First-principles data

## monoclinic HfO2 in P21/c, interstitial Ti, net spin 0 μB at charge +4 and 1 μB at charge +3
DD-r2SCAN results
remark: such values missed their lab check
free-to-bound emission linewidth at 0 K (electron capture in charge state +4): 0.51 eV